Computed values

amorphous Al2O3 with 7.2 OH per nm², reaction OH* + pyrrole → NC4H4* + H2O, 1.11 nm² cell, gas at 10 Pa; transition-state theory on HSE06-D3(BJ)//r2SCAN+rVV10 (remark: not checked against measurements; one patch of a glass that a learned potential made; other bonds change too; the slab has a lower form); −k$_{B}$ d ln k$_{des}$/d(1/T) of the gaseous product at 250 °C 0.90 eV; log10 of the first-order rate constant for desorption of the gaseous product in s⁻¹ at 250 °C 7.8
a-SiO$_{2}$ slab with 4.1 surface OH per nm², reaction O-H* + Ru(EtCp)(NC4H4) → O-Ru(EtCp)* + pyrrole (Ru(EtCp)(NC4H4) = (ethylcyclopentadienyl)(pyrrolyl)ruthenium) at a full inhibitor layer of bis(dimethylamino)dimethylsilane (bound by SiMe2(NMe2)2 + H* → SiC4H12N* + C2H7N; 2.1 per nm²), less one molecule per cell,, 1.45 nm² cell, gas at 10 Pa; transition-state theory on HSE06-D3(BJ)//r2SCAN+rVV10 (remark: not checked against measurements; one patch of a glass that a learned potential made; the reference layer relaxed to a lower form; the slab has a lower form; with estimated vibrations); −k$_{B}$ d ln k$_{des}$/d(1/T) of the gaseous product at 250 °C 0.94 eV; log10 of the first-order rate constant for desorption of the gaseous product in s⁻¹ at 250 °C 8.7
a-HfO$_{2}$ slab with 6.7 surface OH per nm², reaction [C6H6N]* + HfI4 → I* + [C6H6N]HfI3 at a full inhibitor layer of aniline (bound by aniline + OH* → C6H6N* + H2O; 4.2 per nm²), 1.19 nm² cell, gas at 10 Pa; transition-state theory on HSE06-D3(BJ)//r2SCAN+rVV10 (remark: not checked against measurements; one patch of a glass that a learned potential made; with estimated vibrations); −k$_{B}$ d ln k$_{des}$/d(1/T) of the gaseous product at 250 °C 1.16 eV; log10 of the first-order rate constant for desorption of the gaseous product in s⁻¹ at 250 °C 8.5
NH$_{2}$/NH-terminated amorphous Si$_{3}$N$_{4}$ (4.3 NH$_{2}$/nm², 4.3 NH/nm²), reaction C5H9O2* + H* → tBuCOOH at a full inhibitor layer of pivalic acid (bound by tBuCOOH + NH2* → C5H9O2* + NH3; 3.4 per nm²), 1.16 nm² cell; transition-state theory on r2SCAN+rVV10 (remark: this method missed its lab check on layers' densities and losses; its edge-sharing tetrahedra may be unusually reactive; one patch of a glass that a learned potential made; the slab has a lower form); −k$_{B}$ d ln k$_{des}$/d(1/T) of the gaseous product at 250 °C 2.16 eV; log10(ν$_{des}$ / s⁻¹) of the gaseous product at 250 °C 19.5; log10 of the first-order rate constant for desorption of the gaseous product in s⁻¹ at 250 °C -1.3
a-Ta$_{2}$O$_{5}$ slab with 4.7 surface OH per nm², reaction O-H* + RuCpEt(CO)2 → O-Ru(C5H5)(CO)2* + C2H6 (RuCpEt(CO)2 = dicarbonyl(cyclopentadienyl)(ethyl)ruthenium), 1.27 nm² cell, gas at 10 Pa; transition-state theory on rev-vdW-DF2//r2SCAN+rVV10 (remark: not checked against measurements; one patch of a glass that a learned potential made; the slab has a lower form); −k$_{B}$ d ln k$_{des}$/d(1/T) of the gaseous product at 250 °C 0.10 eV; log10 of the first-order rate constant for desorption of the gaseous product in s⁻¹ at 250 °C 13.0